First-principles data

A neutral Va_Se center (site 4 of 5) in ordered TiPtSe2.5Te1.5 (P3m1) (supercell of 36 atoms) was studied in rVV10, where its near-Fermi-level density of states (DOS, window half-width ≈ 0.4 eV) equals 0.562 states/eV per atom, its spin polarization near EF equals 7.88 %, its total spin moment per cell equals 0.506 Bohr magnetons and its largest atomic spin magnetic moment equals 0.169 Bohr magnetons.

Within r2SCAN+SOC, YRhPtSi2 (yttrium rhodium platinum silicide) (Cmme) is found to have a near-Fermi-level density of states (DOS, window half-width ≈ 0.4 eV) of 0.324 states/eV per atom.

Within r2SCAN meta-GGA, Co3Al intermetallic (I4/mmm) is found to have a near-Fermi-level density of states (DOS, window half-width ≈ 0.4 eV) of 0.766 states/eV per atom, a spin polarization near EF of -61.22 %, an isotropic shear modulus μ (Hill approximation) of 93.05 GPa, a polycrystalline Young's modulus (Hill) of 238.7 GPa, a largest atomic spin magnetic moment of 2.094 Bohr magnetons and a Poisson's ratio (Voigt–Reuss–Hill average) of 0.283.

Within HISS, SrAuZnSi2 (strontium gold zinc silicide) (I-4m2) is found to have a near-Fermi-level density of states (DOS, window half-width ≈ 0.4 eV) of 0.180 states/eV per atom.

Within DFT (PBEsol), Y8SnSb3Te4 (R-3m) is found to have a near-Fermi-level density of states (DOS, window half-width ≈ 0.4 eV) of 0.340 states/eV per atom.

TaMoS4 (R3m) was studied in r2SCAN+D3(BJ), where its near-Fermi-level density of states (DOS, window half-width ≈ 0.4 eV) equals 0.333 states/eV per atom.

A Cd_Al center (13-fold site) in Ti6Ir7Al16 intermetallic (Fm-3m) (substitution level 1/16) was studied in DFT (PBEsol) (remark: doubtful), where its near-Fermi-level density of states (DOS, window half-width ≈ 0.4 eV) equals 0.591 states/eV per atom.

Within r2SCAN meta-GGA, a neutral Ne_i center in Ag2GaAl6 intermetallic (C2/m) (supercell of 27 atoms) is found to have a near-Fermi-level density of states (DOS, window half-width ≈ 0.4 eV) of 0.315 states/eV per atom.

A neutral Al_Hf center in HfTaAl4 intermetallic (F-43m) (supercell of 48 atoms) was studied in r2SCAN meta-GGA, where its near-Fermi-level density of states (DOS, window half-width ≈ 0.4 eV) equals 0.419 states/eV per atom.

AgPt3AlGa intermetallic (Pmc21) was studied in HISS+SOC, where its near-Fermi-level density of states (DOS, window half-width ≈ 0.4 eV) equals 0.247 states/eV per atom.

Within rev-vdW-DF2, a neutral Va_Ge center (site 10 of 10) in Ge10Si5C (P1) (supercell of 32 atoms) is found to have a near-Fermi-level density of states (DOS, window half-width ≈ 0.4 eV) of 0.106 states/eV per atom.

Within r2SCAN meta-GGA, a neutral Va_Mg center (site 1 of 3) in Mg9In4 intermetallic (I4/m) (supercell of 39 atoms) is found to have a near-Fermi-level density of states (DOS, window half-width ≈ 0.4 eV) of 0.372 states/eV per atom.

Within r2SCAN meta-GGA, a neutral Va_Pt center (site 1 of 3) in La2Pt4AlGe3 (lanthanum platinum aluminum germanide) (P-4m2) (supercell of 30 atoms) is found to have a near-Fermi-level density of states (DOS, window half-width ≈ 0.4 eV) of 0.489 states/eV per atom.

Mo4Pd7Pt intermetallic (C2) was studied in r2SCAN meta-GGA, where its near-Fermi-level density of states (DOS, window half-width ≈ 0.4 eV) equals 0.630 states/eV per atom and its mixing enthalpy with respect to Immm MoPt2 and Immm MoPd2 equals -7.737 meV/atom.

Within r2SCAN+D3(BJ)-ATM, Zr6NO (R32) is found to have a near-Fermi-level density of states (DOS, window half-width ≈ 0.4 eV) of 0.654 states/eV per atom.

CrMnRuSb (chromium manganese ruthenium antimonide) (F-43m) was studied in optB88-vdW, where its near-Fermi-level density of states (DOS, window half-width ≈ 0.4 eV) equals 1.522 states/eV per atom, its spin polarization near EF equals -2.45 % and its largest atomic spin magnetic moment equals 3.147 Bohr magnetons.

Within r2SCAN meta-GGA, a Nb_Sc center in CaScPt2Ga2 intermetallic (P-3m1) (substitution level 1/6) is found to have a near-Fermi-level density of states (DOS, window half-width ≈ 0.4 eV) of 0.546 states/eV per atom.

Within r2SCAN meta-GGA, a Si_Ge center (site 1 of 3) in Sr2Ir3CuGe4 (strontium iridium copper germanide) (C222) (substitution level 1/12) is found to have a near-Fermi-level density of states (DOS, window half-width ≈ 0.4 eV) of 0.542 states/eV per atom.

An Al_B center (3-fold site) in Ti3B4 (titanium boride) (C2/m) (substitution level 1/20) was studied in HSE06 hybrid DFT, where its near-Fermi-level density of states (DOS, window half-width ≈ 0.4 eV) equals 0.250 states/eV per atom.

Mn2Ni3Si (manganese nickel silicide) (P63/mmc) was studied in HSE03, where its near-Fermi-level density of states (DOS, window half-width ≈ 0.4 eV) equals 0.349 states/eV per atom, its spin polarization near EF equals 0.32 % and its largest atomic spin magnetic moment equals 4.230 Bohr magnetons.

Within DFT (PBEsol), a Sn_Ta center (next to 5 Pd and 9 Ta) in Ta5Pd2 intermetallic (I4/mmm) (substitution level 1/25) is found to have a near-Fermi-level density of states (DOS, window half-width ≈ 0.4 eV) of 0.836 states/eV per atom.

InAu2Bi (Pm) was studied in BEEF-vdW, where its near-Fermi-level density of states (DOS, window half-width ≈ 0.4 eV) equals 0.389 states/eV per atom.

Within r2SCAN meta-GGA, a Bi_Sn center (6-fold site) in YV6Sn6 intermetallic (P6/mmm) (substitution level 1/18) is found to have a near-Fermi-level density of states (DOS, window half-width ≈ 0.4 eV) of 0.569 states/eV per atom.

A neutral Nb_W center (next to 2 Nb and 6 Ta) in Ta2NbW3 intermetallic (Cmmm) (supercell of 36 atoms) was studied in DFT-LDA, where its near-Fermi-level density of states (DOS, window half-width ≈ 0.4 eV) equals 0.752 states/eV per atom.

Within BEEF-vdW, Zr4Ta2SiC4 (C2/m) is found to have a near-Fermi-level density of states (DOS, window half-width ≈ 0.4 eV) of 0.340 states/eV per atom and a mixing enthalpy with respect to C2/m Zr4Ta2C5 and C2/m Zr4Ta2Si5 of 157.6 meV/atom.

Within HSE06 hybrid DFT, a neutral Hf_Al center (12-fold site) in HfCoAl5 intermetallic (P4/mmm) (supercell of 28 atoms) is found to have a near-Fermi-level density of states (DOS, window half-width ≈ 0.4 eV) of 0.290 states/eV per atom.

A Bi_Ge center in Ni9Ge2As (P4/mmm) (substitution level 1/8) was studied in DFT (PBEsol) (remark: doubtful: the average over energy may be far from the value at the Fermi level itself, and can even change the other way), where its near-Fermi-level density of states (DOS, window half-width ≈ 0.4 eV) equals 0.671 states/eV per atom.

An Au_Nb center in NbCo2 intermetallic (Fd-3m) (substitution level 1/8) was studied in HSE06 hybrid DFT (remark: doubtful: the cells may be in different spin or electronic states, so their differences needn't come from the stated change), where its near-Fermi-level density of states (DOS, window half-width ≈ 0.4 eV) equals 0.458 states/eV per atom and its total spin moment per cell equals 34.4 Bohr magnetons.

Within DFT (PBEsol), Ag substituting for Cu (5-fold site) in alpha-Cu3V2O8 (P-1) (1 in 6) (remark: doubtful: the moment doesn't fit the electron count, so bands are partly filled on this k-mesh) is found to have a near-Fermi-level density of states (DOS, window half-width ≈ 0.4 eV) of 0.327 states/eV per atom, a spin polarization near EF of -14.63 %, a total spin moment per cell of 3.339 Bohr magnetons and a largest atomic spin magnetic moment of 0.546 Bohr magnetons.

A W_Ge center in Hf2Ge (hafnium germanide) (I4/mcm) (substitution level 1/8) was studied in HSEsol, where its near-Fermi-level density of states (DOS, window half-width ≈ 0.4 eV) equals 0.492 states/eV per atom.

Within r2SCAN meta-GGA, TaNi6Al (P4/mmm) is found to have a near-Fermi-level density of states (DOS, window half-width ≈ 0.4 eV) of 0.348 states/eV per atom.

Within DFT (PBEsol), a neutral Mo_Cu center in MoCuAl2 intermetallic (Cmmm) (supercell of 32 atoms) is found to have a near-Fermi-level density of states (DOS, window half-width ≈ 0.4 eV) of 0.497 states/eV per atom.